DFT results

crystal, case, functional, remark, tail tilt ⟨θ⟩ from the surface normal [degrees]
(111) face of bare palladium, "ordered monolayer of the phosphonic acid C4H11O3P (R-PO(OH)2 → RPO3H* + ½ H2, R = butyl), 2-molecule cell, 4.36 molecules/nm²", rev-vdW-DF2, this kind of calculation missed its lab check; r2SCAN+rVV10's magnetism here may be an artefact; such tilts were far too large, 41.5
bare NiAl(110), "ordered monolayer of the alkyne C20H38 (R-C≡CH → RCC* + ½ H2, R = octadecyl), 3.46 molecules per nm², 2 per cell", rev-vdW-DF2, this kind of calculation missed its lab check; such tilts were far too large, 53
adsorbate-free AlN(10-10), "ordered monolayer of the alcohol C18H38O (R-OH → RO* + H*, R = octadecyl, H* on a surface anion), 2-molecule cell, 2.59 molecules/nm²", rev-vdW-DF2, this kind of calculation missed its lab check; such tilts were far too large, 63
(111) face of bare rhodium, "ordered monolayer of the sulfonic acid C6H6O3S (R-SO3H → RSO3* + ½ H2, R = phenyl), 2-molecule cell, 4.02 molecules/nm²", rev-vdW-DF2, this kind of calculation missed its lab check; such tilts were far too large, 1
(0001) face of bare cobalt, "ordered monolayer of the carboxylic acid C7H5F9O2 (R-COOH → RCOO* + ½ H2, R = 1H,1H,2H,2H-perfluorohexyl), 2-molecule cell, 3.81 molecules/nm²", rev-vdW-DF2, this kind of calculation missed its lab check; such tilts were far too large, 33